r2SCAN predicts that AgSn5 [Cmmm] has a DOS at the Fermi level of 0.50 per eV per atom.
r2SCAN predicts that TiPdCu₂ [Pmmn] has a DOS at the Fermi level of 0.59 per eV per atom.
r2SCAN gives TiNb₃ [Fm3̄m] a DOS at the Fermi level of 1.44 per eV per atom.
r2SCAN gives Sc₃IrPd₂Al₃ [P6̄2m] a DOS at the Fermi level of 0.61 per eV per atom.
r2SCAN gives Ca3V2Cu2P4 [P-3m1] a DOS at the Fermi level of 0.32 per eV per atom.
r2SCAN predicts that Dy₃Rh₄Ge₁₃ [Pm3̄n] has a DOS at the Fermi level of 0.27 per eV per atom.
r2SCAN predicts that Mg₅NiPd₂In₂ [P4/mbm] has a DOS at the Fermi level of 0.32 per eV per atom.
r2SCAN predicts that La₃Y₂Co₂ [C2/m] has a DOS at the Fermi level of 1.02 per eV per atom.
r2SCAN gives Ta₃Zn₃C [Fd3̄m] a DOS at the Fermi level of 0.32 per eV per atom.
r2SCAN predicts that SrY₂Ir₂ [I4/mmm] has a DOS at the Fermi level of 0.33 per eV per atom.
r2SCAN gives Sc₅Ga₄ [C2/m] a DOS at the Fermi level of 0.61 per eV per atom.
r2SCAN predicts that La₅Si₃P [P6₃/mcm] has a DOS at the Fermi level of 0.058 per eV per atom.
r2SCAN gives TaNiRuPd [Pmmm] a DOS at the Fermi level of 0.54 per eV per atom.
r²SCAN+rVV10 predicts that InSn₂Te₃ [Immm] has a DOS at the Fermi level of 0.37 per eV per atom.
r²SCAN+rVV10 predicts that Cu₂HgSnTe₂S₂ [Fmm2] has a DOS at the Fermi level of 0.037 per eV per atom.
r2SCAN gives VCoRh [Cm] a DOS at the Fermi level of 0.67 per eV per atom.
r2SCAN predicts that Mg2Pt3Zn2 [C2/m] has a DOS at the Fermi level of 0.30 per eV per atom.
r2SCAN gives Gd₇O₁₂ [R3̄] a DOS at the Fermi level of 0.50 per eV per atom.
r2SCAN predicts that Ag7PdF12 [R-3] has a DOS at the Fermi level of 0.24 per eV per atom.
r2SCAN predicts that MnAuSb2 [Pm] has a DOS at the Fermi level of 0.43 per eV per atom.
r2SCAN predicts that BaNiN [P4/mmm] has a DOS at the Fermi level of 0.40 per eV per atom.
r2SCAN predicts that BaIr4Sn6 [I-42m] has a DOS at the Fermi level of 0.21 per eV per atom.
r2SCAN predicts that VMnRuIr [F4̄3m] has a DOS at the Fermi level of 0.27 per eV per atom.
r2SCAN predicts that Y₄Ru₃In [P4/mmm] has a DOS at the Fermi level of 0.54 per eV per atom.
r2SCAN gives Y₄GaS₃ [I4/mmm] a DOS at the Fermi level of 0.23 per eV per atom.
r2SCAN gives InIrO₄ [P2/c] a DOS at the Fermi level of 0.37 per eV per atom.
r²SCAN+rVV10 gives CsYbS₂ [R3̄m] a DOS at the Fermi level of 0.41 per eV per atom.
r²SCAN+U+rVV10 predicts that Tl₃CoCl₆ [Cmc2₁] has a DOS at the Fermi level of 0.46 per eV per atom.
r2SCAN gives ordered In₀.₆Ga₀.₄ [P4/mbm] a DOS at the Fermi level of 0.42 per eV per atom.
r2SCAN predicts that Mg3CrPt12 [P4/mmm] has a DOS at the Fermi level of 0.89 per eV per atom.
r2SCAN predicts that ordered SnAs₀.₅P₀.₅ [Amm2] has a DOS at the Fermi level of 0.27 per eV per atom.
r2SCAN predicts that Sc₄Zn₂GaAl [R3̄m] has a DOS at the Fermi level of 0.61 per eV per atom.